Simulation summary

We ran r2SCAN on He at an interstitial site (He(i)) in cubic In2O3 (in the lowest form on its migration path) (remark: not checked against measurements) and found that its relaxation volume in charge state 0 is 2.4 Å³.

When interstitial Ar in MgO in Fm-3m is calculated with DD-RSH-CAM (remark: the carriers may be the host's own; a lower state may be missing; a charge may not be stable; the guest may have taken a host atom's site; a further charge may be stable; this method missed its lab check), the q_max (stable charge states) is 3 e.

We ran optB88-vdW//rev-vdW-DF2 on an adlayer of CH on Cu(111) (0.9 nm² cell) (remark: the surface itself rearranges; at best metastable in rev-vdW-DF2) and found that its E_f per adsorbate at 8.9 nm⁻² (average, referenced to CH4(g) and H2(g)) is 2.53 eV.

When a C–H defect pair (C(Si)–H(i)) in zinc blende Si0.5Ge0.5 (an ordered alloy, charge 0, spin 1/2, about C3v symmetry, nucleus: Ge with 4 Si at 2.40 to 2.41 Å, 3.92 Å from the atom with the most spin, mean of 6 alike) is calculated with r2SCAN on HSE06 geometries (remark: the isotropic part lacks core polarization), the isotropic component of the germanium-73 hyperfine tensor is -3.40 MHz and the uniaxial part (A∥ − A_iso)/2 of the Ge-73 hyperfine tensor is -0.21 MHz.